Relaxed structures from a DFT study of Cr at the coincidence interface of Ru(0001) with Ta-terminated WC-type TaN(0001)

They can include metastable forms and reference structures, such as a clean host or a free molecule. Learned potentials proposed many of the starting structures, and made any amorphous part.

A periodic cell (CrN39Ru95Ta52, net moment 1.3 μB), relaxed in r2SCAN with the first 42 atoms held:
187
Lattice="10.8172 0 0 -5.4086 9.368 0 -5.4086 3.1227 23.8692" pbc="T T T"
Ru -0.046 1.542 0.071
Ru 8.016 1.461 0.108
Ru 2.66 1.69 0.108
Ru -1.348 3.868 0.1
Ru 1.404 4 0.096
Ru -2.651 6.147 0.096
Ru -0.004 6.244 0.089
Ru 5.537 6.213 0.108
Ru 2.725 6.268 0.1
Ru -4.056 8.632 0.071
Ru -1.39 8.596 0.1
Ru 1.235 8.585 0.096
Ru 4.089 8.559 0.071
Ru 5.303 1.584 0.248
Ru 6.787 3.802 0.248
Ru 4.124 3.978 0.248
N 0.848 2.87 20.222
N -6.237 6.509 20.219
N -3.352 7.193 20.222
N 2.492 8.669 20.222
N -5.413 9.367 20.196
N -2.526 10.082 20.219
N -7.475 11.509 20.219
N 3.747 3.616 20.254
N -4.156 4.309 20.254
N -1.231 5.017 20.259
N 1.672 5.795 20.259
N -0.453 7.92 20.259
N 0.396 10.807 20.254
Ta 5.404 3.121 21.706
Ta -2.441 3.787 21.707
Ta 0.52 4.522 21.709
Ta 3.342 5.363 21.707
Ta -4.619 5.99 21.709
Ta -1.757 6.651 21.709
Ta 1.225 7.559 21.709
Ta -6.657 8.221 21.673
Ta -3.798 8.862 21.673
Ta -0.914 9.583 21.707
Ta -8.734 10.367 21.709
Ta -5.783 11.017 21.673
Ta -2.886 11.743 21.709
Ru -0.007 4.679 2.223
Ru -1.362 7.029 2.222
Ru 1.351 7.026 2.222
Ru -5.415 9.367 2.241
Ru -1.384 2.304 2.251
Ru 1.315 2.35 2.263
Ru 6.749 2.297 2.321
Ru 4.014 2.369 2.321
Ru -2.698 4.664 2.275
Ru 2.709 4.703 2.271
Ru 5.443 4.701 2.324
Ru -4.041 7.047 2.263
Ru 4.095 7.022 2.252
Ru 2.706 9.337 2.264
Ru -2.73 9.408 2.252
Ru -0.029 9.365 2.271
Ru -0.009 6.244 4.347
Ru 8.107 1.539 4.386
Ru -0.016 1.558 4.374
Ru 2.678 1.57 4.383
Ru 5.389 1.556 4.407
Ru -1.359 3.894 4.365
Ru 1.339 3.909 4.363
Ru 4.05 3.914 4.408
Ru 6.762 3.894 4.408
Ru -2.704 6.247 4.367
Ru 2.705 6.248 4.369
Ru 5.417 6.257 4.387
Ru -4.061 8.597 4.373
Ru -1.368 8.591 4.363
Ru 1.343 8.577 4.365
Ru 4.056 8.578 4.375
Ru -1.377 2.327 6.528
Ru 1.327 2.345 6.542
Ru 4.039 2.34 6.546
Ru 6.759 2.335 6.538
Ru -2.717 4.694 6.534
Ru -0.026 4.679 6.507
Ru 2.686 4.675 6.53
Ru 5.4 4.695 6.545
Ru -4.06 7.038 6.537
Ru -1.356 7.044 6.503
Ru 1.355 7.012 6.51
Ru 4.062 7.018 6.541
Ru -5.417 9.368 6.537
Ru -2.716 9.385 6.536
Ru 0.003 9.367 6.527
Ru 2.704 9.353 6.544
Ru -1.406 3.885 8.618
Ru 1.291 3.899 8.633
Ru -0.018 6.241 8.593
Ru 2.725 6.21 8.628
Ru -2.701 6.28 8.641
Ru -1.352 8.634 8.616
Ru 1.371 8.551 8.625
Ru 8.096 1.526 8.674
Ru -0.039 1.554 8.66
Ru 2.664 1.589 8.672
Ru 5.408 1.564 8.659
Ru 4.043 3.894 8.663
Ru 6.749 3.911 8.662
Ru 5.436 6.254 8.677
Ru -4.06 8.616 8.658
Ru 4.072 8.566 8.66
Ru -0.214 4.738 10.718
Cr -2.789 4.807 10.69
Ru 1.365 6.882 10.687
Ru -1.253 7.148 10.686
Ru -1.459 2.334 10.82
Ru 1.22 2.406 10.828
Ru 4.094 2.352 10.816
Ru 6.726 2.366 10.808
Ru 2.662 4.595 10.768
Ru 5.39 4.646 10.832
Ru 4.093 6.95 10.819
Ru -3.971 7.084 10.824
Ru 2.703 9.245 10.813
Ru -5.418 9.378 10.845
Ru -2.676 9.448 10.81
Ru 0.093 9.382 10.765
Ta 2.528 2.37 13.069
Ta 5.424 3.126 13.093
Ta -2.417 3.766 13.067
Ta 0.528 4.526 13.086
Ta 3.335 5.364 13.074
Ta -4.616 5.993 13.074
Ta -1.745 6.624 13.071
Ta 1.221 7.56 13.081
Ta -6.657 8.223 13.089
Ta -3.792 8.859 13.088
Ta -0.913 9.573 13.069
Ta 2.093 10.368 13.07
Ta -5.77 11.019 13.093
N 3.752 3.615 14.529
N -4.155 4.306 14.534
N -1.216 5.013 14.528
N 1.672 5.799 14.53
N -0.45 7.911 14.526
N 0.4 10.805 14.53
N -2.056 2.151 14.553
N 0.858 2.868 14.559
N 4.58 6.511 14.558
N -3.349 7.186 14.552
N 2.495 8.672 14.558
N -5.409 9.366 14.575
N -2.521 10.074 14.558
Ta -2.49 3.834 15.949
Ta -1.666 6.712 15.949
Ta 2.5 2.405 15.954
Ta 5.408 3.12 15.954
Ta 0.426 4.565 15.954
Ta 3.332 5.293 15.953
Ta -4.574 5.996 15.954
Ta 1.239 7.451 15.952
Ta -6.661 8.171 15.96
Ta -3.747 8.879 15.959
Ta -0.845 9.603 15.95
Ta 2.072 10.328 15.954
Ta -5.819 11.048 15.961
N 0.839 2.888 17.391
N 3.746 3.608 17.392
N -4.157 4.315 17.392
N -1.244 5.038 17.392
N 1.663 5.771 17.393
N -6.241 6.483 17.389
N -3.326 7.193 17.39
N -0.426 7.921 17.391
N 2.484 8.649 17.39
N -5.41 9.366 17.387
N -2.498 10.088 17.389
N 0.407 10.806 17.391
N -7.493 11.528 17.388
Ta 5.406 3.121 18.832
Ta -2.492 3.834 18.828
Ta 0.422 4.567 18.833
Ta 3.328 5.293 18.828
Ta -4.575 5.997 18.825
Ta -1.667 6.714 18.832
Ta 1.237 7.45 18.833
Ta -6.663 8.169 18.814
Ta -3.748 8.881 18.814
Ta -0.845 9.603 18.828
Ta -8.747 10.327 18.825
Ta -5.823 11.049 18.814
Ta -2.911 11.774 18.826

A slab (CrN39Ru95Ta52, net moment 0.5 μB), relaxed in r2SCAN with the first 42 atoms held:
187
Lattice="10.8172 0 0 -5.4086 9.368 0 0 0 34.49" pbc="T T F"
N 2.883 0.714 13.628
N 8.751 2.142 13.628
N 0.848 2.871 13.631
N 4.58 6.51 13.628
N -3.352 7.194 13.631
N 2.492 8.67 13.631
N 5.404 9.367 13.605
N 5.805 1.44 13.663
N 3.747 3.616 13.663
N 6.661 4.31 13.663
N -1.231 5.018 13.668
N 1.672 5.795 13.668
N -0.453 7.921 13.668
Ta 4.495 0.215 15.116
Ta 7.492 1 15.118
Ta -0.374 1.65 15.082
Ta 2.523 2.375 15.118
Ta 5.404 3.122 15.115
Ta 8.376 3.787 15.116
Ta 0.52 4.523 15.118
Ta 3.342 5.363 15.116
Ta 6.198 5.991 15.118
Ta -1.757 6.651 15.118
Ta 1.225 7.56 15.118
Ta 4.16 8.221 15.082
Ta -3.798 8.863 15.082
Ru 4.09 2.314 17.349
Ru 6.762 2.387 17.349
Ru 5.362 4.665 17.349
Ru 2.726 0.024 17.378
Ru 1.235 2.34 17.374
Ru 9.427 2.351 17.378
Ru 2.607 4.584 17.386
Ru -2.748 4.813 17.386
Ru 4.06 6.991 17.378
Ru -4.005 7.124 17.374
Ru 0.128 9.337 17.386
Ru 2.757 9.27 17.374
Ru 5.404 9.367 17.368
Ru -0.106 4.707 17.526
Ru 1.378 6.925 17.526
Ru -1.285 7.102 17.526
Ta 4.573 0.239 6.505
Ta 7.483 0.96 6.504
Ta -0.42 1.682 6.5
Ta 2.493 2.402 6.504
Ta 5.405 3.122 6.507
Ta 8.317 3.843 6.505
Ta 0.412 4.564 6.506
Ta 3.324 5.283 6.505
Ta 6.237 6.003 6.504
Ta -1.667 6.724 6.506
Ta 1.243 7.445 6.506
Ta 4.156 8.165 6.5
Ta -3.747 8.886 6.5
N 10.813 -0.001 7.963
N 2.909 0.721 7.968
N 5.819 1.441 7.972
N 8.732 2.162 7.968
N 0.829 2.884 7.968
N 3.742 3.603 7.972
N 6.653 4.322 7.972
N -1.252 5.043 7.972
N 1.66 5.765 7.972
N 4.573 6.484 7.968
N -3.332 7.203 7.968
N -0.421 7.926 7.972
N 2.49 8.647 7.968
Ta 4.571 0.239 9.365
Ta 7.483 0.96 9.362
Ta -0.419 1.681 9.356
Ta 2.493 2.403 9.362
Ta 5.404 3.122 9.367
Ta 8.318 3.841 9.365
Ta 0.413 4.564 9.366
Ta 3.325 5.285 9.365
Ta 6.238 6.003 9.362
Ta -1.668 6.723 9.366
Ta 1.242 7.446 9.366
Ta 4.155 8.167 9.356
Ta -3.748 8.886 9.356
N 10.813 -0.001 10.786
N 2.908 0.721 10.797
N 5.816 1.44 10.806
N 8.732 2.16 10.797
N 0.832 2.886 10.798
N 3.742 3.606 10.806
N 6.655 4.32 10.806
N -1.249 5.042 10.807
N 1.66 5.768 10.807
N 4.574 6.484 10.797
N -3.33 7.2 10.798
N -0.424 7.924 10.807
N 2.486 8.648 10.798
Ta 4.564 0.237 12.241
Ta 7.479 0.96 12.236
Ta -0.416 1.681 12.221
Ta 2.495 2.406 12.236
Ta 5.404 3.122 12.245
Ta 8.324 3.837 12.241
Ta 0.42 4.567 12.245
Ta 3.326 5.293 12.241
Ta 6.24 6 12.236
Ta -1.669 6.717 12.245
Ta 1.237 7.45 12.245
Ta 4.154 8.169 12.221
Ta -3.75 8.883 12.221
Ru 1.349 0.783 19.5
Ru 4.093 0.776 19.526
Ru 6.779 0.802 19.533
Ru 9.456 0.782 19.505
Ru -0.03 3.121 19.547
Ru 2.703 3.091 19.533
Ru 5.403 3.123 19.511
Ru 8.09 3.162 19.524
Ru 4.025 5.433 19.527
Ru 6.725 5.476 19.54
Ru -2.7 7.829 19.547
Ru 5.4 7.801 19.503
Ru 1.34 5.422 19.602
Ru -1.394 5.492 19.597
Ru 0.035 7.824 19.595
Ru 2.713 7.785 19.55
Ru 2.702 0.011 21.638
Ru 5.415 0.016 21.65
Ru 8.117 0 21.637
Ru 10.811 -0.001 21.619
Ru 1.343 2.332 21.638
Ru 4.056 2.337 21.638
Ru 6.755 2.347 21.64
Ru 9.448 2.34 21.64
Ru 2.706 4.665 21.65
Ru 5.396 4.681 21.638
Ru 6.749 7.035 21.637
Ru -0.019 4.676 21.678
Ru 8.088 4.686 21.653
Ru -1.357 7.04 21.677
Ru 1.36 7.019 21.674
Ru 4.058 7.017 21.653
Ru 1.343 0.778 23.797
Ru 4.051 0.78 23.803
Ru 6.758 0.783 23.805
Ru 9.461 0.778 23.795
Ru -0.008 3.117 23.801
Ru 2.697 3.119 23.805
Ru 5.4 3.124 23.794
Ru 8.105 3.125 23.804
Ru -1.364 5.466 23.806
Ru 1.35 5.463 23.803
Ru 4.046 5.476 23.81
Ru 6.746 5.47 23.803
Ru -2.717 7.811 23.801
Ru -0.004 7.811 23.805
Ru 2.71 7.803 23.807
Ru 5.391 7.804 23.803
Ru 2.698 0.003 25.94
Ru 5.398 0.003 25.94
Ru 1.343 2.341 25.941
Ru 4.05 2.341 25.94
Ru 6.75 2.343 25.942
Ru 9.456 2.337 25.935
Ru -0.006 4.684 25.938
Ru 2.697 4.692 25.938
Ru 5.403 4.691 25.937
Ru 8.101 4.685 25.935
Ru -1.361 7.028 25.945
Ru 1.353 7.021 25.941
Ru 6.745 7.023 25.936
Ru 2.706 9.364 25.936
Ru 5.392 9.365 25.938
Cr 4.05 7.025 25.973
Ru 1.347 0.794 27.98
Ru 4.051 0.785 27.991
Ru 6.754 0.793 27.982
Ru 9.456 0.786 27.982
Ru -0.007 3.123 27.98
Ru 2.685 3.118 27.982
Ru 5.412 3.117 27.982
Ru 8.1 3.122 27.983
Ru -1.361 5.468 27.98
Ru 1.34 5.46 27.981
Ru 4.052 5.498 27.957
Ru 6.759 5.462 27.984
Ru -2.701 7.803 27.979
Ru -0.015 7.802 27.979
Ru 2.726 7.789 27.957
Ru 5.373 7.789 27.957

A slab (CrN39Ru95Ta52, net moment 5.1 μB), relaxed in r2SCAN with the first 42 atoms held:
187
Lattice="10.8172 0 0 -5.4086 9.368 0 0 0 34.49" pbc="T T F"
N 2.883 0.714 13.628
N 8.751 2.142 13.628
N 0.848 2.871 13.631
N 4.58 6.51 13.628
N -3.352 7.194 13.631
N 2.492 8.67 13.631
N 5.404 9.367 13.605
N 5.805 1.44 13.663
N 3.747 3.616 13.663
N 6.661 4.31 13.663
N -1.231 5.018 13.668
N 1.672 5.795 13.668
N -0.453 7.921 13.668
Ta 4.495 0.215 15.116
Ta 7.492 1 15.118
Ta -0.374 1.65 15.082
Ta 2.523 2.375 15.118
Ta 5.404 3.122 15.115
Ta 8.376 3.787 15.116
Ta 0.52 4.523 15.118
Ta 3.342 5.363 15.116
Ta 6.198 5.991 15.118
Ta -1.757 6.651 15.118
Ta 1.225 7.56 15.118
Ta 4.16 8.221 15.082
Ta -3.798 8.863 15.082
Ru 4.09 2.314 17.349
Ru 6.762 2.387 17.349
Ru 5.362 4.665 17.349
Ru 2.726 0.024 17.378
Ru 1.235 2.34 17.374
Ru 9.427 2.351 17.378
Ru 2.607 4.584 17.386
Ru -2.748 4.813 17.386
Ru 4.06 6.991 17.378
Ru -4.005 7.124 17.374
Ru 0.128 9.337 17.386
Ru 2.757 9.27 17.374
Ru 5.404 9.367 17.368
Ru -0.106 4.707 17.526
Ru 1.378 6.925 17.526
Ru -1.285 7.102 17.526
Ta 4.573 0.239 6.505
Ta 7.483 0.96 6.504
Ta -0.42 1.682 6.5
Ta 2.493 2.402 6.504
Ta 5.405 3.122 6.507
Ta 8.317 3.843 6.505
Ta 0.412 4.564 6.506
Ta 3.324 5.283 6.505
Ta 6.237 6.003 6.504
Ta -1.667 6.724 6.506
Ta 1.243 7.445 6.506
Ta 4.156 8.165 6.5
Ta -3.747 8.886 6.5
N 10.813 -0.001 7.963
N 2.909 0.721 7.968
N 5.819 1.441 7.972
N 8.732 2.162 7.968
N 0.829 2.884 7.968
N 3.742 3.603 7.972
N 6.653 4.322 7.972
N -1.252 5.043 7.972
N 1.66 5.765 7.972
N 4.573 6.484 7.968
N -3.332 7.204 7.968
N -0.421 7.926 7.972
N 2.49 8.647 7.968
Ta 4.571 0.24 9.365
Ta 7.483 0.96 9.362
Ta -0.419 1.681 9.356
Ta 2.493 2.403 9.362
Ta 5.404 3.122 9.367
Ta 8.318 3.841 9.365
Ta 0.413 4.564 9.366
Ta 3.325 5.285 9.365
Ta 6.238 6.003 9.362
Ta -1.668 6.723 9.366
Ta 1.242 7.446 9.366
Ta 4.156 8.167 9.356
Ta -3.748 8.886 9.356
N 10.813 -0.001 10.786
N 2.908 0.721 10.797
N 5.816 1.44 10.806
N 8.732 2.16 10.797
N 0.832 2.886 10.798
N 3.742 3.606 10.806
N 6.655 4.32 10.806
N -1.249 5.042 10.807
N 1.66 5.768 10.807
N 4.574 6.484 10.797
N -3.33 7.2 10.798
N -0.423 7.924 10.807
N 2.486 8.648 10.798
Ta 4.564 0.237 12.241
Ta 7.479 0.96 12.236
Ta -0.416 1.681 12.221
Ta 2.495 2.406 12.236
Ta 5.404 3.122 12.245
Ta 8.323 3.837 12.241
Ta 0.419 4.567 12.245
Ta 3.326 5.293 12.241
Ta 6.24 6 12.236
Ta -1.669 6.717 12.245
Ta 1.237 7.451 12.246
Ta 4.154 8.169 12.221
Ta -3.75 8.883 12.221
Ru 1.35 0.783 19.5
Ru 4.093 0.776 19.525
Ru 6.78 0.801 19.534
Ru 9.457 0.783 19.5
Ru -0.029 3.122 19.547
Ru 2.703 3.092 19.546
Ru 5.402 3.124 19.513
Ru 8.09 3.162 19.525
Ru 4.025 5.43 19.525
Ru 6.725 5.476 19.536
Ru -2.7 7.83 19.549
Ru 2.712 7.787 19.547
Ru 5.402 7.803 19.501
Ru 1.34 5.42 19.598
Ru -1.393 5.492 19.598
Ru 0.034 7.823 19.596
Ru 2.701 0.011 21.647
Ru 8.117 0.001 21.64
Ru 1.342 2.333 21.64
Ru 4.056 2.337 21.641
Ru 6.756 2.348 21.639
Ru 9.448 2.34 21.639
Ru 5.397 4.681 21.647
Ru 4.059 7.018 21.639
Ru 6.75 7.034 21.64
Ru 5.403 9.367 21.619
Ru 5.416 0.015 21.651
Ru -0.018 4.677 21.684
Ru 2.705 4.664 21.653
Ru 8.087 4.687 21.654
Ru -1.358 7.04 21.679
Ru 1.357 7.019 21.675
Ru 1.344 0.778 23.794
Ru 4.049 0.78 23.8
Ru 6.756 0.784 23.806
Ru 9.462 0.782 23.797
Ru -0.01 3.119 23.798
Ru 2.696 3.119 23.815
Ru 5.401 3.125 23.791
Ru 8.105 3.127 23.802
Ru -1.363 5.465 23.811
Ru 1.345 5.462 23.802
Ru 4.049 5.464 23.8
Ru 6.748 5.468 23.81
Ru -2.716 7.813 23.806
Ru -0.006 7.811 23.804
Ru 2.701 7.808 23.801
Ru 5.4 7.81 23.796
Ru 2.695 0.007 25.948
Ru 5.401 0 25.939
Ru 8.106 0 25.934
Ru 1.353 2.348 25.934
Ru 6.754 2.343 25.938
Ru 9.452 2.341 25.939
Ru 4.039 2.35 25.934
Ru 2.698 4.671 25.935
Ru 5.397 4.681 25.947
Ru 8.102 4.685 25.943
Ru -1.363 7.028 25.947
Ru 1.343 7.029 25.942
Ru 4.052 7.029 25.939
Ru 6.753 7.028 25.942
Ru 5.398 9.365 25.939
Ru -0.004 4.68 25.952
Ru 1.325 0.762 27.986
Ru 4.069 0.764 27.987
Ru 6.746 0.785 27.982
Ru 9.462 0.785 27.981
Ru -0.038 3.118 27.985
Ru 5.429 3.118 27.988
Ru 8.102 3.125 27.988
Ru -1.358 5.464 27.99
Ru 1.337 5.491 27.986
Ru 4.059 5.489 27.986
Ru 6.75 5.462 27.994
Ru -2.712 7.815 27.991
Ru -0.007 7.808 27.986
Ru 2.697 7.799 27.979
Ru 5.404 7.806 27.987
Cr 2.696 3.124 28.088

A slab (CrN39Ru96Ta52, net moment 0.9 μB), relaxed in r2SCAN with the first 42 atoms held:
188
Lattice="10.8172 0 0 -5.4086 9.368 0 0 0 34.49" pbc="T T F"
N 2.883 0.714 13.628
N 8.751 2.142 13.628
N 0.848 2.871 13.631
N 4.58 6.51 13.628
N -3.352 7.194 13.631
N 2.492 8.67 13.631
N 5.404 9.367 13.605
N 5.805 1.44 13.663
N 3.747 3.616 13.663
N 6.661 4.31 13.663
N -1.231 5.018 13.668
N 1.672 5.795 13.668
N -0.453 7.921 13.668
Ta 4.495 0.215 15.116
Ta 7.492 1 15.118
Ta -0.374 1.65 15.082
Ta 2.523 2.375 15.118
Ta 5.404 3.122 15.115
Ta 8.376 3.787 15.116
Ta 0.52 4.523 15.118
Ta 3.342 5.363 15.116
Ta 6.198 5.991 15.118
Ta -1.757 6.651 15.118
Ta 1.225 7.56 15.118
Ta 4.16 8.221 15.082
Ta -3.798 8.863 15.082
Ru 4.09 2.314 17.349
Ru 6.762 2.387 17.349
Ru 5.362 4.665 17.349
Ru 2.726 0.024 17.378
Ru 1.235 2.34 17.374
Ru 9.427 2.351 17.378
Ru 2.607 4.584 17.386
Ru -2.748 4.813 17.386
Ru 4.06 6.991 17.378
Ru -4.005 7.124 17.374
Ru 0.128 9.337 17.386
Ru 2.757 9.27 17.374
Ru 5.404 9.367 17.368
Ru -0.106 4.707 17.526
Ru 1.378 6.925 17.526
Ru -1.285 7.102 17.526
Cr -0.004 6.244 4.42
Ta 4.57 0.247 6.489
Ta 7.482 0.965 6.506
Ta -0.417 1.684 6.499
Ta 2.498 2.401 6.506
Ta 5.405 3.122 6.508
Ta 8.311 3.837 6.489
Ta 0.424 4.522 6.515
Ta 3.332 5.281 6.489
Ta 6.233 5.999 6.506
Ta -1.709 6.735 6.515
Ta 1.273 7.476 6.515
Ta 4.152 8.168 6.499
Ta -3.747 8.882 6.499
N 10.813 -0.001 7.96
N 2.91 0.725 7.962
N 5.817 1.444 7.966
N 8.728 2.16 7.962
N 0.833 2.868 7.971
N 3.745 3.604 7.966
N 6.652 4.318 7.966
N -1.259 5.036 7.963
N 1.67 5.763 7.963
N 4.576 6.481 7.962
N -3.347 7.208 7.971
N -0.424 7.935 7.963
N 2.502 8.658 7.971
Ta 4.571 0.24 9.363
Ta 7.482 0.962 9.365
Ta -0.42 1.681 9.357
Ta 2.495 2.403 9.365
Ta 5.405 3.122 9.369
Ta 8.318 3.841 9.363
Ta 0.413 4.565 9.367
Ta 3.325 5.285 9.363
Ta 6.237 6.002 9.365
Ta -1.667 6.723 9.367
Ta 1.242 7.446 9.368
Ta 4.157 8.166 9.358
Ta -3.748 8.887 9.358
N 10.813 -0.001 10.785
N 2.909 0.721 10.796
N 5.816 1.44 10.806
N 8.731 2.161 10.796
N 0.832 2.886 10.798
N 3.742 3.607 10.806
N 6.656 4.319 10.806
N -1.249 5.041 10.804
N 1.661 5.768 10.804
N 4.573 6.484 10.796
N -3.33 7.2 10.798
N -0.424 7.925 10.804
N 2.486 8.648 10.798
Ta 4.564 0.237 12.24
Ta 7.479 0.96 12.237
Ta -0.416 1.681 12.221
Ta 2.495 2.407 12.237
Ta 5.404 3.122 12.246
Ta 8.324 3.837 12.241
Ta 0.42 4.567 12.245
Ta 3.326 5.293 12.24
Ta 6.24 5.999 12.237
Ta -1.669 6.717 12.245
Ta 1.237 7.451 12.245
Ta 4.154 8.169 12.221
Ta -3.75 8.883 12.221
Ru 1.345 0.783 19.501
Ru 4.089 0.777 19.525
Ru 6.775 0.802 19.535
Ru 9.452 0.783 19.501
Ru -0.035 3.122 19.549
Ru 2.699 3.092 19.536
Ru 5.398 3.124 19.513
Ru 8.085 3.163 19.525
Ru 4.02 5.431 19.525
Ru 6.721 5.476 19.535
Ru -2.704 7.829 19.548
Ru 2.708 7.788 19.548
Ru 5.398 7.803 19.501
Ru 1.336 5.421 19.598
Ru -1.398 5.493 19.597
Ru 0.031 7.824 19.597
Ru 2.694 0.012 21.641
Ru 8.109 0.002 21.64
Ru 10.804 0.001 21.621
Ru 1.335 2.334 21.64
Ru 4.048 2.338 21.641
Ru 6.748 2.349 21.641
Ru 9.44 2.34 21.641
Ru 5.389 4.682 21.641
Ru 4.051 7.019 21.64
Ru 6.742 7.035 21.64
Ru 5.408 0.016 21.653
Ru -0.026 4.678 21.678
Ru 2.698 4.665 21.653
Ru 8.079 4.688 21.653
Ru -1.365 7.041 21.678
Ru 1.351 7.019 21.677
Ru 1.332 0.781 23.798
Ru 4.04 0.782 23.805
Ru 6.747 0.785 23.807
Ru 9.45 0.783 23.799
Ru -0.02 3.12 23.802
Ru 2.685 3.121 23.807
Ru 5.39 3.126 23.796
Ru 8.095 3.128 23.805
Ru -1.375 5.467 23.807
Ru 1.336 5.463 23.807
Ru 4.036 5.466 23.805
Ru 6.738 5.47 23.806
Ru -2.727 7.813 23.802
Ru -0.016 7.814 23.807
Ru 2.691 7.811 23.802
Ru 5.389 7.812 23.798
Ru 2.682 0.004 25.942
Ru 5.387 0.005 25.942
Ru 8.094 0.002 25.941
Ru 10.796 0.003 25.942
Ru 1.329 2.343 25.941
Ru 4.036 2.346 25.942
Ru 6.737 2.345 25.942
Ru 9.443 2.343 25.942
Ru -0.022 4.685 25.945
Ru 2.685 4.686 25.942
Ru 5.388 4.685 25.942
Ru 8.09 4.686 25.942
Ru -1.375 7.03 25.945
Ru 1.333 7.029 25.945
Ru 4.037 7.029 25.942
Ru 6.739 7.031 25.941
Ru 1.331 0.785 27.987
Ru 4.037 0.787 27.988
Ru 6.738 0.783 27.989
Ru 9.443 0.784 27.987
Ru -0.024 3.126 27.986
Ru 2.682 3.127 27.989
Ru 5.386 3.126 27.99
Ru 8.088 3.126 27.988
Ru -1.376 5.469 27.986
Ru 1.331 5.465 27.986
Ru 4.037 5.465 27.988
Ru 6.741 5.467 27.989
Ru -2.725 7.811 27.986
Ru -0.019 7.811 27.986
Ru 2.683 7.809 27.986
Ru 5.388 7.809 27.987
